| Compound | Symmetry | Case | Functional | Result | expt. |
|---|---|---|---|---|---|
| c-boron nitride | - | under biaxial strain of +0.5% in the (111) plane | PBEsol | lowest optical phonon at the zone centre (negative if imaginary) 1030 cm⁻¹; mean lattice thermal conductivity at 300 K 821.4 W/(m K); lattice thermal conductivity across the c axis at 300 K 813.8 W/(m K); lattice thermal conductivity along the c axis at 300 K 836.8 W/(m K); mean lattice thermal conductivity at 300 K with a single isotope of each element 1724 W/(m K) | unstrained BN (cubic, F-43m): thermal conductivity 749 W/(m K) (300 K); unstrained BN (zinc blende, F-43m): thermal conductivity 7.4 W/(cm K), or 740 W/(m K) (300 K, highest experimentally achieved); unstrained BN (zincblende, F-43m): thermal conductivity 7.4 W/(cm K) |
| Ir3Ge | I4/mcm | - | PET-MAD-S 1.6 (machine-learned potential) | energy of formation -0.07 eV/atom | - |
| BaCaOsO<sub>6</sub> | P3 | - | RPA@r²SCAN | energy of formation -1.99 eV/atom | - |
| ordered Sc<sub>0.25</sub>Ga<sub>0.5</sub>Al<sub>0.25</sub>N | R-3m | - | HSE06+BSE | binding energy of the lowest direct exciton 0.285 eV; energy of the lowest bright exciton 3.155 eV; refractive index at 589 nm with excitons 2.709 | - |
| Mg<sub>3</sub>Co<sub>4</sub>Si<sub>4</sub> | I-43m | - | HSE06 | theoretical band gap 0.00 eV | - |
| CaB<sub>2</sub>HfO<sub>6</sub> | R-3c | - | MACE-MPA-0 (machine-learned potential) | energy of formation -3.14 eV/atom | - |
| CdZn3O4 | P-4m2 | -1% uniaxial strain along [001] | r2SCAN | volume 12.8 Å³/atom | - |
| indium vanadate-V | - | - | PBEsol | static permittivity 32.6 | - |